Calculated properties

CaCd2As2 (P-3m1)
functional: HSE06
calculated E<sub>g</sub> (direct): 0.97 eV

Tb(SH)S (P21/m)
functional: HSE06
remark: 4f levels left out
calculated E<sub>g</sub> (direct): 3.02 eV